Computed values

formula, symmetry, system, functional, p-type zT_max at 600 K with κ_lat extrapolated from 300 K
monoclinic Y₃NTe₃, #14, -, "derived from AMSET without the carriers' screening of phonons (r2SCAN's bands fitted to HSE06's, with spin-orbit coupling), and from the phonons' Boltzmann equation (r2SCAN+rVV10)", 0.2
CuHgCdInTe4, I-4, temperature: 300, "derived from AMSET without the carriers' screening of phonons (r2SCAN's bands fitted to HSE06's, with spin-orbit coupling), and from the phonons' Boltzmann equation (r2SCAN)", 0.71
rhombohedral copper gold niobium selenide (Cu₃Au₃Nb₂Se₈), #160, "temperature: 600, bands: hse06, carriers: holes, doping: 19", "derived from AMSET without the carriers' screening of phonons (r2SCAN's bands fitted to HSE06's, with spin-orbit coupling), and from the phonons' Boltzmann equation (r2SCAN)", 2.85
cubic thallium arsenic selenide (Tl₃AsSe₃), #198, "temperature: 600, bands: hse06, carriers: holes, doping: 19", "derived from AMSET without the carriers' screening of phonons (r2SCAN's bands fitted to HSE06's, with spin-orbit coupling), and from the phonons' Boltzmann equation (r2SCAN+rVV10)", 1.35
monoclinic LiCuAsP₃, #4, temperature: 300, "derived from AMSET without the carriers' screening of phonons (r2SCAN's bands fitted to HSE06's, with spin-orbit coupling), and from the phonons' Boltzmann equation (r2SCAN+rVV10)", 1.16
orthorhombic magnesium niobium cobalt antimonide (MgNb₂Co₃Sb₃), #44, temperature: 300, "derived from AMSET without the carriers' screening of phonons (r2SCAN's bands fitted to HSE06's, with spin-orbit coupling), and from the phonons' Boltzmann equation (r2SCAN)", 0.14
tetragonal gold aluminum tin telluride (AuAlSnTe₄), #82, temperature: 300, "derived from AMSET without the carriers' screening of phonons (r2SCAN's bands fitted to HSE06's, with spin-orbit coupling), and from the phonons' Boltzmann equation (r2SCAN+rVV10)", 0.77
cubic yttrium rhodium telluride (YRhTe), #216, temperature: 300, "derived from AMSET without the carriers' screening of phonons (r2SCAN's bands fitted to HSE06's, with spin-orbit coupling), and from the phonons' Boltzmann equation (r2SCAN+rVV10)", 0.35